* SrTiO3 in the perovskite structure with 1 Na and 1 F substituting for Sr and O, respectively, per 8 f.u., stress-free monoclinic Cm phase, most stable ordering found, pseudocubic frame with a ≤ b ≤ c: LDA (remark: the same calculation in PBEsol on the r2SCAN+rVV10 structure missed its lab check) optical dielectric constant along the a axis 5.90, high-frequency dielectric constant along b 6.13, optical dielectric constant along the c axis 6.13
* cubic In2O3, Zn_i defect, q = +2, defect density 1×10²⁰ cm⁻³, without phonon-carrier scattering: PBEsol (partly with r2SCAN force constants) + T-matrix and Boltzmann transport (remark: the same calculation in r2SCAN missed its lab check on dopants that give free carriers; the defect's scattering is probably a little low) average rate of phonon scattering by defects at 0.5 THz 0.19 ns⁻¹, average rate of phonon scattering by defects at 1 THz 4.6 ns⁻¹, average rate of phonon scattering by defects at 1.5 THz 61 ns⁻¹, average rate of phonon scattering by defects at 2 THz 180 ns⁻¹, average rate of phonon scattering by defects at 3 THz 110 ns⁻¹, average rate of phonon scattering by defects at 4 THz 110 ns⁻¹
* Mo(NH)(CO)4 adsorbed on Mo/N-terminated β-Mo2N(001): optB88-vdW//rev-vdW-DF2 (remark: the same calculation in rev-vdW-DF2 missed its lab check; some starts fell apart, so it may be short-lived) formation energy with Mo(s), CH4(g), H2O(g), NH3(g) and H2(g) as reference species 3.72 eV
* Si(100)-2×1 fully covered by H–Si–Si–OH dimers with the same orientation along the row, reaction O-[C3H9Si]* + MoO2Cl2 → O-MoOCl2(O[C3H9Si])* at a full inhibitor layer of (dimethylamino)trimethylsilane (bound by SiMe3(NMe2) + H* → SiC3H9* + C2H7N; 3.4 per nm²), cell footprint 1.18 nm², gas pressure set to 10 Pa: transition-state theory on r2SCAN+rVV10 (remark: not checked against measurements; with estimated vibrations) Arrhenius activation energy for reaction from the adsorbed state (400 °C) 2.27 eV, log10 of the forward prefactor in s⁻¹ at 400 °C, with the adsorbed state as the initial state 11.8, log10[k(400 °C)/s⁻¹] for the adsorbed precursor state reacting -5.2, common logarithm of the rate coefficient for the reverse process (per second) at 400 °C 1.2, log10(forward TOF / s⁻¹) at 400 °C, without the back reaction -16.0